Simulation summary

Within PBEsol+DMFT, Cr2Te3 (dichromium tritelluride) (R-3) is found to have a largest long-lived d-shell local moment in the paramagnetic state of 3.315 μ_B and a largest unscreened (instantaneous) d-shell local moment of 3.554 μ_B.
Pt2TiS3Se3 (R3) was studied in DFT-PBEsol (remark: doubtful), where its hole conductivity effective mass (directional harmonic mean) equals 1.066 m_e.
Within DFT-r2SCAN, PbZn2Te4 (I-42m) (lattice parameters set to Zn2GeTe4 values) is found to have an average nearest-neighbour interatomic distance of 2.668 Å and a mean Pb-site bond distance (CN = 4) of 2.887 Å.
Within rev-vdW-DF2, Pt2S3 (platinum sesquisulfide) (R-3m) (external pressure of 4.5 GPa) is found to have an average volume per atom of 16.7 Å³ per atom.
Within mBEEF, SnMgC2N4 (R-3m) is found to have an average volume per atom of 13.5 Å³ per atom.
In5As3S3 (Pmm2) (+3.6% equibiaxial strain in (010)) was studied in DFT-r2SCAN, where its average volume per atom equals 30.3 Å³ per atom.
Within rev-vdW-DF2, Pt2ZrVS8 (P3m1) (external pressure of 0.5 GPa) is found to have a magnetic moment of 0.09 μ_B/atom.
Within HISS, Ru3CuNi2Pt2 (I4mm) is found to have a DOS within ~0.2 eV of E_F of 0.823 states/eV per atom.